Calculations on Tl2RbCs3H6 (P-3m1, no. 164) with r2SCAN+rVV10 yield an energy separation ΔE to the next valence band of 1.23 eV.

Calculations on MgCd4Se5 (R3m) with r2SCAN+rVV10 yield an energy separation ΔE to the next valence band of 0.00 eV.

With r2SCAN+rVV10, we obtain for Ag3KTe2 (C2/m, no. 12) an energy separation ΔE to the next valence band of 0.08 eV.

Calculations on PtRb4O2 (R-3m, no. 166) with r2SCAN+rVV10 yield an energy separation ΔE to the next valence band of 0.00 eV.

With r2SCAN+rVV10, we obtain for C11H5N3O4 (P-1) an energy separation ΔE to the next valence band of 0.03 eV.

Calculations on TcRb2OCl5 (I4mm, no. 107) with r2SCAN+rVV10 yield an energy separation ΔE to the next valence band of 1.00 eV.

Calculations on MoMg3N4 (Pmn2_1, no. 31) with DFT (r2SCAN) yield an energy separation ΔE to the next valence band of 0.00 eV.

Calculations on PbPdTi (F-43m, no. 216) with DFT (r2SCAN) yield an energy separation ΔE to the next valence band of 0.00 eV.

With DFT (r2SCAN), we obtain for Cs2CaH4 (I4/mmm) an energy separation ΔE to the next valence band of 0.18 eV.

Calculations on ZrLa3Tl3S8 (R-3m, no. 166) with r2SCAN+rVV10 yield an energy separation ΔE to the next valence band of 0.28 eV.

With r2SCAN+rVV10, we obtain for C16H14O4 (P-1, no. 2) an energy separation ΔE to the next valence band of 0.09 eV.

Calculations on CsLaTiS4 (P21/m) with r2SCAN+rVV10 yield an energy separation ΔE to the next valence band of 0.01 eV.

With DFT (r2SCAN), we obtain for Sm3DyO6 (R-3) an energy separation ΔE to the next valence band of 0.00 eV.

With r2SCAN+rVV10, we obtain for C10H18CaO5 (P-1) an energy separation ΔE to the next valence band of 0.01 eV.

Calculations on VAu3Se4 (P-43m, no. 215) with r2SCAN+rVV10 yield an energy separation ΔE to the next valence band of 0.00 eV.

With DFT (r2SCAN), we obtain for AlTlF4 (C2/c, no. 15) an energy separation ΔE to the next valence band of 0.00 eV.

With DFT (r2SCAN), we obtain for Sr2MgB2O6 (C2/m, no. 12) an energy separation ΔE to the next valence band of 0.00 eV.

With r2SCAN+rVV10, we obtain for AuAg2PSe4 (I-4, no. 82) an energy separation ΔE to the next valence band of 0.00 eV.

With r2SCAN+rVV10, we obtain for Sn2PbCaS4 (P2/m, no. 10) an energy separation ΔE to the next valence band of 2.18 eV.

With r2SCAN+rVV10, we obtain for SnCa2Se4 (Pnma, no. 62) an energy separation ΔE to the next valence band of 0.00 eV.

Calculations on MgZrS3 (P21/m) with DFT (r2SCAN) yield an energy separation ΔE to the next valence band of 0.04 eV.

Calculations on C4H8ClNO2S (P2_1/c, no. 14) with r2SCAN+rVV10 yield an energy separation ΔE to the next valence band of 0.00 eV.

Calculations on HgAgKBr6 (P1, no. 1) with r2SCAN+rVV10 yield an energy separation ΔE to the next valence band of 0.06 eV.

With r2SCAN+rVV10, we obtain for HgBaKAs (F-43m, no. 216) an energy separation ΔE to the next valence band of 0.56 eV.

With r2SCAN+rVV10, we obtain for Au2Cs6Br3Cl (C2/m, no. 12) an energy separation ΔE to the next valence band of 0.00 eV.

Calculations on TbNd2Rb3Te6 (C2/m, no. 12) with r2SCAN+rVV10 yield an energy separation ΔE to the next valence band of 0.00 eV.

Calculations on Na3LiPb2O6 (C2/m) with DFT (r2SCAN) yield an energy separation ΔE to the next valence band of 0.00 eV.

Calculations on HfLiNaCl6 (P-31c, no. 163) with r2SCAN+rVV10 yield an energy separation ΔE to the next valence band of 0.00 eV.

With r2SCAN+rVV10, we obtain for gamma-InSe an energy separation ΔE to the next valence band of 1.12 eV.

With r2SCAN+rVV10, we obtain for In2P2S6 (Pc, no. 7) an energy separation ΔE to the next valence band of 0.53 eV.

With DFT (r2SCAN), we obtain for TiNa4O4 (P-1, no. 2) an energy separation ΔE to the next valence band of 0.00 eV.

With r2SCAN+rVV10, we obtain for Cs3PdCl5 (P4/mbm) an energy separation ΔE to the next valence band of 0.00 eV.